First-principles data

We ran r²SCAN on a Zn atom (bonded to 5 O; 3.80 Å from the defect) at an O vacancy with one H 2.8 Å away (charge -1; as H on metal; the missing O was bonded to 4 In; the metals nearest to the vacant site are In at 1.7 Å, In at 2.0 Å, In at 2.2 Å, In at 2.4 Å and Ga at 3.4 Å) in amorphous mixed oxide of indium, gallium and zinc in the atomic proportions 3:2:1 (remark: not checked against measurements; a learned potential made the glass; it may ionize in a larger cell; metals trap two of the electrons, and in HSE06 such forms are almost never as stable as charge +1; without the cell's charged background, about 0.2 eV higher per unit of positive charge; with the core hole its sign may differ) and found that its initial-state Zn 1s binding-energy shift (relative to its element's mean in the defect-free film) is -0.02 eV and its initial-state Zn 1s binding-energy shift (relative to the same atom without the defect) is 0.20 eV.
We ran r²SCAN on a Zn atom (neighbours O at 1.94, 2.05, 2.16 and 2.19 Å; H at 1.66 Å; nearest metal In at 3.09 Å; 1.66 Å from the defect) at an O vacancy holding one H (charge -1; as H on metal; the missing O was bonded to 1 In, 1 Ga and 1 Zn; nearest metals Ga at 1.5 Å, In at 1.8 Å, Zn at 2.1 Å, In at 3.6 Å and In at 3.6 Å) in amorphous mixed oxide of indium, gallium and zinc in the atomic proportions 2:1:1 (remark: not checked against measurements; a learned potential made the glass; it may ionize in a larger cell; metals trap two of the electrons, and in HSE06 such forms are almost never as stable as charge +1; without the cell's charged background, about 0.2 eV higher per unit of positive charge; with the core hole its sign may differ) and found that its initial-state Zn 1s binding-energy shift (relative to its element's mean in the defect-free film) is 0.23 eV and its initial-state Zn 1s binding-energy shift (relative to the same atom without the defect) is 0.52 eV.
When a Zn atom (bonded to 3 O; to 4 O without the defect; 2.32 Å from the defect) at interstitial H (charge -1; as a hydroxyl; nearest metals Zn at 2.2 Å, Zn at 2.3 Å, Zn at 2.4 Å, Zn at 2.4 Å and Zn at 2.5 Å) in In-Zn-O in the amorphous phase (In:Zn at. ratio 1:5) is calculated with r²SCAN (remark: not checked against measurements; a learned potential made the glass; metals trap two of the electrons, and in HSE06 such forms are almost never as stable as charge +1; includes a lasting rearrangement of the glass; without the cell's charged background, about 0.2 eV higher per unit of positive charge; with the core hole its sign may differ), the initial-state Zn 1s binding-energy shift (relative to its element's mean in the defect-free film) is 0.86 eV and the initial-state Zn 1s binding-energy shift (relative to the same atom without the defect) is 0.68 eV.
We ran r²SCAN on a Zn atom (bonded to 4 O; 3.90 Å from the defect) at an O vacancy with one H 4.2 Å away (charge -1; as H on metal; the missing O was bonded to 2 In and 2 Zn; the metals nearest to the vacant site are In at 1.6 Å, Zn at 2.0 Å, Zn at 2.5 Å, In at 3.1 Å and Zn at 3.3 Å) in In-Zn-O in the amorphous phase (In:Zn at. ratio 1:2) (remark: not checked against measurements; a learned potential made the glass; it may ionize in a larger cell; metals trap two of the electrons, and in HSE06 such forms are almost never as stable as charge +1; without the cell's charged background, about 0.2 eV higher per unit of positive charge; with the core hole its sign may differ) and found that its initial-state Zn 1s binding-energy shift (relative to its element's mean in the defect-free film) is 0.11 eV and its initial-state Zn 1s binding-energy shift (relative to the same atom without the defect) is 0.09 eV.
When a Zn atom (bonded to 4 O; 3.04 Å from the defect) at an O vacancy holding one H (charge +1; as H on metal; the missing O was bonded to 1 Ga and 2 Zn; nearest metals Zn at 1.7 Å, Zn at 1.8 Å, Ga at 2.9 Å, Zn at 3.0 Å and Zn at 3.5 Å) in Ga-Zn-O in the amorphous phase (Ga:Zn at. ratio 1:5) is calculated with r²SCAN (remark: not checked against measurements; a learned potential made the glass; without the cell's charged background, about 0.2 eV higher per unit of positive charge; with the core hole its sign may differ), the initial-state Zn 1s binding-energy shift (relative to its element's mean in the defect-free film) is 0.09 eV and the initial-state Zn 1s binding-energy shift (relative to the same atom without the defect) is -0.06 eV.
We ran r²SCAN on a Zn atom (with a share of the trapped electrons; neighbours O at 1.94, 1.99 and 2.11 Å; nearest metal Ga at 2.40 Å; 1.74 Å from the defect) at an O vacancy with one H 3.8 Å away (charge -1; as H on metal; the missing O was bonded to 2 Ga and 1 Zn; the metals nearest to the vacant site are Zn at 1.7 Å, Ga at 1.8 Å, Zn at 2.1 Å, Zn at 2.4 Å and Zn at 2.8 Å) in amorphous Ga-Zn oxide (Ga:Zn = 1:2) (remark: not checked against measurements; a learned potential made the glass; metals trap two of the electrons, and in HSE06 such forms are almost never as stable as charge +1; without the cell's charged background, about 0.2 eV higher per unit of positive charge; with the core hole its sign may differ) and found that its initial-state Zn 1s binding-energy shift (relative to its element's mean in the defect-free film) is 0.47 eV and its initial-state Zn 1s binding-energy shift (relative to the same atom without the defect) is 0.26 eV.
When a Zn atom (neighbours O at 1.90, 1.94 and 1.99 Å; H at 1.81 Å; nearest metal Zn at 2.88 Å; 1.74 Å from the defect) at an O vacancy holding one H (charge +1; as H on metal; the missing O was bonded to 2 In and 2 Zn; nearest metals Zn at 1.7 Å, In at 2.0 Å, In at 2.6 Å, Zn at 2.8 Å and Zn at 3.0 Å) in amorphous mixed oxide of indium, gallium and zinc in the atomic proportions 5:1:6 is calculated with r²SCAN (remark: not checked against measurements; a learned potential made the glass; without the cell's charged background, about 0.2 eV higher per unit of positive charge; with the core hole its sign may differ), the initial-state Zn 1s binding-energy shift (relative to its element's mean in the defect-free film) is 0.60 eV and the initial-state Zn 1s binding-energy shift (relative to the same atom without the defect) is 0.65 eV.
We ran r²SCAN on a Zn atom (bonded to 3 O; 3.89 Å from the defect) at interstitial H (charge +1; as a hydroxyl; nearest metals Zn at 2.3 Å, Zn at 2.5 Å, In at 2.6 Å, In at 2.9 Å and Zn at 2.9 Å) in In-Zn-O in the amorphous phase (In:Zn at. ratio 1:3) (remark: not checked against measurements; a learned potential made the glass; includes a lasting rearrangement of the glass; without the cell's charged background, about 0.2 eV higher per unit of positive charge; with the core hole its sign may differ) and found that its initial-state Zn 1s binding-energy shift (relative to its element's mean in the defect-free film) is 0.92 eV and its initial-state Zn 1s binding-energy shift (relative to the same atom without the defect) is 0.10 eV.
We ran r²SCAN on a Zn atom (bonded to 4 O; 3.32 Å from the defect) at interstitial H (charge +1; as a hydroxyl; nearest metals Zn at 2.4 Å, Ga at 2.5 Å, Ga at 2.8 Å, Ga at 2.8 Å and Ga at 2.9 Å) in Ga-Zn-O in the amorphous phase (Ga:Zn at. ratio 2:1) (remark: not checked against measurements; a learned potential made the glass; includes a lasting rearrangement of the glass; without the cell's charged background, about 0.2 eV higher per unit of positive charge; with the core hole its sign may differ) and found that its initial-state Zn 1s binding-energy shift (relative to its element's mean in the defect-free film) is 0.39 eV and its initial-state Zn 1s binding-energy shift (relative to the same atom without the defect) is 0.00 eV.
We ran r²SCAN on a Zn atom (bonded to 4 O and 1 H; to 4 O without the defect; 1.80 Å from the defect) at an O vacancy holding one H (charge +1; as H on metal; the missing O was bonded to 2 In and 1 Zn; nearest metals Zn at 1.8 Å, In at 2.1 Å, In at 2.6 Å, In at 3.7 Å and Zn at 3.8 Å) in In-Zn-O in the amorphous phase (In:Zn at. ratio 2:1) (remark: not checked against measurements; a learned potential made the glass; includes a lasting rearrangement of the glass; without the cell's charged background, about 0.2 eV higher per unit of positive charge; with the core hole its sign may differ) and found that its initial-state Zn 1s binding-energy shift (relative to its element's mean in the defect-free film) is 0.54 eV and its initial-state Zn 1s binding-energy shift (relative to the same atom without the defect) is 0.48 eV.
We ran r²SCAN on a Zn atom (bonded to 4 O; 3.96 Å from the defect) (the lower in shift of 2 such) at an O vacancy holding one H (charge +1; as H on metal; the missing O was bonded to 3 Ga; nearest metals Ga at 1.9 Å, Ga at 2.4 Å, Ga at 2.8 Å, Zn at 2.9 Å and Zn at 3.4 Å) in amorphous Ga-Zn oxide (Ga:Zn = 1:1) (remark: not checked against measurements; a learned potential made the glass; without the cell's charged background, about 0.2 eV higher per unit of positive charge; with the core hole its sign may differ) and found that its initial-state Zn 1s binding-energy shift (relative to its element's mean in the defect-free film) is -0.08 eV and its initial-state Zn 1s binding-energy shift (relative to the same atom without the defect) is 0.02 eV.
We ran r²SCAN on a Zn atom (bonded to 4 O; 3.95 Å from the defect) at interstitial H (charge -1; as a hydroxyl; nearest metals In at 2.6 Å, In at 2.6 Å, Ga at 2.7 Å, Ga at 2.8 Å and Ga at 3.0 Å) in amorphous mixed oxide of indium, gallium and zinc in the atomic proportions 1:2:1 (remark: not checked against measurements; a learned potential made the glass; metals trap two of the electrons, and in HSE06 such forms are almost never as stable as charge +1; includes a lasting rearrangement of the glass; without the cell's charged background, about 0.2 eV higher per unit of positive charge; with the core hole its sign may differ) and found that its initial-state Zn 1s binding-energy shift (relative to its element's mean in the defect-free film) is -0.39 eV and its initial-state Zn 1s binding-energy shift (relative to the same atom without the defect) is -0.63 eV.
We ran r²SCAN on a Zn atom (bonded to 4 O; 3.55 Å from the defect) at an O vacancy holding one H (charge +1; as H on metal; the missing O was bonded to 3 In; nearest metals In at 2.1 Å, In at 2.2 Å, In at 2.6 Å, Ga at 2.7 Å and Ga at 3.2 Å) in amorphous mixed oxide of indium, gallium and zinc in the atomic proportions 2:1:3 (remark: not checked against measurements; a learned potential made the glass; without the cell's charged background, about 0.2 eV higher per unit of positive charge; with the core hole its sign may differ) and found that its initial-state Zn 1s binding-energy shift (relative to its element's mean in the defect-free film) is 0.31 eV and its initial-state Zn 1s binding-energy shift (relative to the same atom without the defect) is 0.11 eV.
When a Zn atom (bonded to 4 O; 3.79 Å from the defect) at an O vacancy (charge +2; the missing O was bonded to 2 Ga and 1 Zn; nearest metals Ga at 1.6 Å, Ga at 2.4 Å, Zn at 2.8 Å, Ga at 3.4 Å and Ga at 3.6 Å) in Ga-Zn-O in the amorphous phase (Ga:Zn at. ratio 5:1) is calculated with r²SCAN (remark: not checked against measurements; a learned potential made the glass; without the cell's charged background, about 0.2 eV higher per unit of positive charge; with the core hole its sign may differ), the initial-state Zn 1s binding-energy shift (relative to its element's mean in the defect-free film) is -0.18 eV and the initial-state Zn 1s binding-energy shift (relative to the same atom without the defect) is 0.29 eV.
When a Zn atom (neighbours O at 1.91, 1.91 and 2.01 Å; H at 1.70 Å; nearest metal In at 2.97 Å; 1.7 Å from the defect) at interstitial H (charge -1; as H on metal; nearest metals Zn at 1.7 Å, In at 1.9 Å, In at 2.2 Å, In at 2.8 Å and In at 3.2 Å) in amorphous mixed oxide of indium, gallium and zinc in the atomic proportions 3:1:2 is calculated with r²SCAN (remark: not checked against measurements; a learned potential made the glass; usually not the lowest form at this charge; without the cell's charged background, about 0.2 eV higher per unit of positive charge; with the core hole its sign may differ), the initial-state Zn 1s binding-energy shift (relative to its element's mean in the defect-free film) is 0.56 eV and the initial-state Zn 1s binding-energy shift (relative to the same atom without the defect) is 0.70 eV.
When a Zn atom (bonded to 5 O; to 4 O without the defect; 2.49 Å from the defect) at interstitial H (charge +1; as a hydroxyl; nearest metals Zn at 2.5 Å, In at 2.7 Å, In at 2.8 Å, In at 2.8 Å and In at 3.4 Å) in amorphous mixed oxide of indium, gallium and zinc in the atomic proportions 10:1:1 is calculated with r²SCAN (remark: not checked against measurements; a learned potential made the glass; without the cell's charged background, about 0.2 eV higher per unit of positive charge; with the core hole its sign may differ), the initial-state Zn 1s binding-energy shift (relative to its element's mean in the defect-free film) is 0.34 eV and the initial-state Zn 1s binding-energy shift (relative to the same atom without the defect) is 0.28 eV.